DFT results

We ran GGA-PBE on a sheet of Bi₂InSbTe₆ (+1% biaxial strain in its plane) (remark: doubtful) and found that its electron affinity is 4.57 eV.
We ran SevenNet-l3i5 (machine-learned potential) on GdGa2AlO6 (Cm) and found that its G_VRH is 51.67 GPa, its VRH-averaged elastic modulus E is 136.3 GPa, its Hill-averaged Poisson ratio is 0.319, its longitudinal wave speed c_L in a polycrystal is 5.860 km s⁻¹, its transverse elastic wave velocity in the polycrystal is 3.022 km s⁻¹ and its Debye temperature Θ_D from the average sound velocity is 436.2 K.